Crystal & Space group & System & Theory & Remark & Result \\
\hline
interstitial Ga in amorphous W$_{50}$Si$_{20}$N$_{30}$ & - & relaxed from the largest voids, site-averaged & PBEsol on r2SCAN geometries & not checked against measurements; a learned potential made the glass; the glass settled further at some sites & E$_{sol}$ (ref. bulk Ga) 0.41 eV \\
molybdenum mononitride (MoN) & #62 & V_Mo–Cl complex, Cl in a Mo vacancy surrounded by 5 Mo and 6 N, N host atoms displaced from ideal sites, vacancy creation included, Cl supplied from Cl$_2$ gas, removed Mo to pure Mo & PBEsol on rescaled r2SCAN geometries & not checked against measurements; the defect's cell may have distorted, which slightly raises its energy & E$_{sol}$ (no ZPE) 5.18 eV; ΔE$_{sol}$ (with r2SCAN ZPE correction) 5.22 eV \\
OsAl & #221 & Sn substituting for Os & optB86b-vdW on r2SCAN geometries & not checked against measurements & defect formation energy of dissolved Sn, chemical potentials fixed by bulk Sn and bulk Os 1.35 eV \\
TiTaN$_2$ & #141 & Be interstitial defect, atomically ordered alloy & optB86b-vdW on r2SCAN geometries & not checked against measurements & dissolution energy of Be, referenced to bulk Be 3.78 eV \\
niobium trialuminide (NbAl$_3$) & #139 & Ir substituting for Nb, chemical-potential range limited by precipitation of the pure elements or by vacancies forming spontaneously, without other compounds as competing phases & optB86b-vdW on r2SCAN geometries & not checked against measurements & solution energy of Ir under Nb-rich conditions, relative to bulk Ir 0.50 eV; solution energy of Ir under Al-rich conditions, relative to bulk Ir -1.18 eV \\
tantalum mononitride (TaN) & #189 & Ru substituting for N, chemical-potential range limited by precipitation of the pure elements or by vacancies forming spontaneously, without other compounds as competing phases & PBEsol on r2SCAN geometries & not checked against measurements; may not be converged with the cell's size & solution energy of Ru under Ta-rich conditions, relative to bulk Ru 5.31 eV; solution energy of Ru under N-rich conditions, relative to bulk Ru 8.00 eV \\
Ti2CN & I41/amd & Cl trapped at a vacancy of Ti, Cl next to 5 Ti and 4 C and 5 N, host C displaced off the lattice sites, including the vacancy's formation, Cl taken from HCl with release of H2, removed Ti referred to the pure element & PBEsol on rescaled r2SCAN geometries & not checked against measurements & E$_{sol}$ (no ZPE) 7.17 eV; ΔE$_{sol}$ (with r2SCAN ZPE correction) 7.18 eV \\
interstitial Re in amorphous Ru$_{50}$Zr$_{50}$ & - & relaxed from the largest voids, site-averaged & PBEsol on r2SCAN geometries & not checked against measurements; a learned potential made the glass & E$_{sol}$ (ref. bulk Re) 0.75 eV; solution energy at the easiest hop's saddle against bulk Re 1.80 eV \\
NbB2 & P6/mmm & Pt on Nb's site & DFT (r2SCAN) & not checked against measurements; the ideal crystal is unstable in this method & defect formation energy of dissolved Pt, chemical potentials fixed by bulk Pt and bulk Nb 3.78 eV \\
trimolybdenum silicide (Mo$_3$Si) & #223 & Sb substituting for Si & RPBE on r2SCAN geometries & not checked against measurements & defect formation energy of dissolved Sb, chemical potentials fixed by bulk Sb and bulk Si 1.96 eV \\
glassy SiO_x at x = 1.5 (Si$_{44}$O$_{66}$ structural model) & - & one NH3 molecule, at the minimum-energy site of one simulation cell, centre 2.84 Å from the closest atom of the guest-free glass, closest contact H···O = 2.22 Å & rev-vdW-DF2 on r2SCAN+rVV10 geometries & not checked against measurements; the glass is a bond-switching model & solution energy E$_{sol}$ (gas-phase reference, negative = bound) -0.57 eV \\
rhodium aluminide (RhAl) & #221 & V_Rh–Br complex, Br adjacent to 8 Al and 6 Rh, including the cost of creating the Rh vacancy, relative to gas-phase Br$_2$ and pure rhodium & PBEsol on rescaled r2SCAN geometries & not checked against measurements & E$_{sol}$ (no ZPE) 5.32 eV; ΔE$_{sol}$ (with r2SCAN ZPE correction) 5.33 eV \\
copper dialuminide (CuAl$_2$) & #140 & Os substituting for Al & RPBE on r2SCAN geometries & not checked against measurements & defect formation energy of dissolved Os, chemical potentials fixed by bulk Os and bulk Al 0.82 eV \\
hafnium mononitride (HfN) & #225 & He interstitial defect, lowest-energy site, He coordinated by 4 N and 4 Hf, relative to He gas & RPBE on rescaled r2SCAN geometries & not checked against measurements & E$_{sol}$ (no ZPE) 4.48 eV; ΔE$_{sol}$ (with r2SCAN ZPE correction) 4.62 eV \\
Mo$_3$Al & #223 & Be substituting for Al & PBEsol on r2SCAN geometries & not checked against measurements & defect formation energy of dissolved Be, chemical potentials fixed by bulk Be and bulk Al 0.84 eV \\
interstitial P in amorphous Ta$_4$N & - & relaxed from the largest voids, site-averaged & RPBE on r2SCAN geometries & not checked against measurements; a learned potential made the glass & E$_{sol}$ (ref. bulk P) -2.20 eV \\
hafnium (Hf) & #194 & Os at a substitutional site & optB86b-vdW on r2SCAN geometries & not checked against measurements & dissolution energy of Os, referenced to bulk Os 0.25 eV \\
iridium monosilicide (IrSi) & #62 & Ru substituting for Si & PBEsol on r2SCAN geometries & not checked against measurements & defect formation energy of dissolved Ru, chemical potentials fixed by bulk Ru and bulk Si 3.79 eV \\
interstitial Sn atom in organosilicate glass (SiCOH) with CH3:Si = 1:1 & - & +1 charge state, Fermi level at the middle of the gap, averaged over supercells using the most stable site in each & DFT (r2SCAN) & not checked against measurements; the glass is a bond-switching model & E$_{sol}$ (ref. bulk Sn) 2.79 eV; solution energy relative to a free tin atom -0.34 eV \\
interstitial Rh in amorphous SiBCN containing 8% H & - & +1 charge state, Fermi level at the middle of the gap, averaged over supercells using the most stable site in each & r2SCAN+rVV10 on r2SCAN geometries & not checked against measurements; the glass is a bond-switching model; the guest binds to a flaw of the glass in some cells; charge or spin leaves the guest in some cells; an electronic state is unsure; the glass settled further in some cells & E$_{sol}$ (ref. bulk Rh) 0.18 eV; solution energy relative to a free rhodium atom -5.61 eV \\
trinickel silicide (Ni$_3$Si) & #221 & Ti interstitial defect & optB86b-vdW on r2SCAN geometries & not checked against measurements; it pushes an atom of Ni off its site & dissolution energy of Ti, referenced to bulk Ti 2.75 eV \\
tantalum metal (Ta) & #136 & Be interstitial defect & PBEsol on r2SCAN geometries & not checked against measurements & dissolution energy of Be, referenced to bulk Be 1.48 eV \\
hafnium diboride (HfB$_2$) & #191 & V_B–O complex, 1 B in the O coordination shell, counting B vacancy formation relative to pure B, O supplied by H$_2$O with loss of H$_2$ & r2SCAN+rVV10 on rescaled r2SCAN geometries & not checked against measurements & E$_{sol}$ (no ZPE) 4.26 eV; ΔE$_{sol}$ (with r2SCAN ZPE correction) 4.05 eV \\
low-density amorphous SiO$_2$ with a single Ga interstitial & - & +2 charge state, Fermi level at the middle of the gap, averaged over supercells using the most stable site in each & DD-PBE0 on r2SCAN geometries & not checked against measurements; the glass is a bond-switching model & solution energy relative to a free gallium atom 0.65 eV \\
trinickel aluminide (Ni$_3$Al) & #221 & S interstitial defect, lowest-energy site, S coordinated by 6 Ni, S from H$_2$S with H$_2$ released & RPBE on rescaled r2SCAN geometries & not checked against measurements; run without spin, though r2SCAN would give the crystal moments & E$_{sol}$ (no ZPE) 1.46 eV; ΔE$_{sol}$ (with r2SCAN ZPE correction) 1.42 eV \\
tantalum disilicide (TaSi$_2$) & #180 & vanadium interstitial defect & optB86b-vdW on r2SCAN geometries & not checked against measurements & dissolution energy of V, referenced to bulk V 3.46 eV \\
molybdenum phosphide (MoP) & #187 & Ca substituting for Mo & DFT (r2SCAN) & not checked against measurements & defect formation energy of dissolved Ca, chemical potentials fixed by bulk Ca and bulk Mo 1.53 eV \\
tungsten mononitride (WN) & #221 & Ga substituting for W & DFT (r2SCAN) & not checked against measurements & defect formation energy of dissolved Ga, chemical potentials fixed by bulk Ga and bulk W 2.72 eV \\
ruthenium oxide (RuO$_2$) & #136 & He interstitial defect, lowest-energy site, He coordinated by 6 O and 2 Ru, relative to He gas & PBEsol on rescaled r2SCAN geometries & not checked against measurements; run without spin, though r2SCAN would give the crystal moments & E$_{sol}$ (no ZPE) 2.09 eV; ΔE$_{sol}$ (with r2SCAN ZPE correction) 2.20 eV \\
interstitial Pt in amorphous Ta$_4$N$_5$ & - & relaxed from the largest voids, site-averaged & RPBE on r2SCAN geometries & not checked against measurements; a learned potential made the glass; an estimate, as the glass settled further at some sites & E$_{sol}$ (ref. bulk Pt) 0.44 eV \\
Ru & P63/mmc & S trapped at a vacancy, S next to 9 Ru, including the vacancy's formation, S taken from H2S with release of H2 & r2SCAN+rVV10 on rescaled r2SCAN geometries & not checked against measurements & E$_{sol}$ (no ZPE) 1.93 eV; ΔE$_{sol}$ (with r2SCAN ZPE correction) 1.83 eV \\
Ta$_4$N$_5$ & #87 & H interstitial defect, ground-state configuration, H adjacent to 1 N, H$_2$ gas as the H reservoir & DFT (r2SCAN) & not checked against measurements & E$_{sol}$ (no ZPE) 1.20 eV; zero-point-corrected energy of solution ΔE$_{sol}$ 1.37 eV \\